First-principles data

Within HSE06, SrS6 in C2/c is found to have a computed energy gap of 3.08 eV.
Within r²SCAN, MgTaN2 in I41/amd is found to have a lattice parameter along the a axis of 4.287 Å and a cell length c of 8.846 Å.